Crystal; Symmetry; System; Functional; Remark; Electron affinity [eV]
RbSbS₂ (001) surface; P1̄; film thickness 11.5 Å; DFT (r2SCAN); -; 2.70
AlCl3; -; sheet; HISS; -; 1.50
NaCaP (110) surface; F4̄3m; film thickness 19.0 Å; TASK; -; 1.02
Pt₃NiO₈; -; neutral antisite nickel on the platinum sublattice (Ni_Pt) in a sheet, simulation box of 36 atoms; DFT (r2SCAN); -; 6.60
ordered In₀.₆Al₀.₄P₀.₈As₀.₂ (100) surface; Imm2; film thickness 8.1 Å; DFT (r2SCAN); -; 4.00
ordered Hg₀.₅Zn₀.₅Se₀.₅Te₀.₅ (100) surface; Pmn2₁; film thickness 4.3 Å; DFT (PBEsol); -; 3.62
K₂Sn₃Te₅ (100) surface; C2/m; film thickness 6.8 Å; DFT (PBEsol); -; 3.45
Cs₂RbI₃ (100) surface; Immm; film thickness 8.0 Å; hybrid DFT (HSE06); -; 1.54
Ge₂Bi₂S₅; P3̄m1; sheet, thickness 1 layer; TPSS; -; 5.09
YSI; Pmmn; sheet, thickness 1 layer; HSE06+D3; -; 3.48
LiVSe₂ (112̄0) surface; R3m; film thickness 10.1 Å; DFT (PBEsol); -; 4.32
SbTeCl; P3m1; sheet, 2L; rVV10; doubtful; 6.44
SrScCuSSe₂ (110) surface; Cmcm; film thickness 3.7 Å; hybrid DFT (HSE06); -; 3.35
La₂Se₃ (0001) surface; R3̄c; film thickness 13.0 Å; DFT (r2SCAN); -; 4.50
Ba₂CrO₃F (100) surface; P4/nmm; film thickness 9.8 Å; DFT (PBEsol); -; 1.51
RbAmO₂F₂ (112̄0) surface; R3̄m; film thickness 4.2 Å; DFT (PBEsol); -; 3.36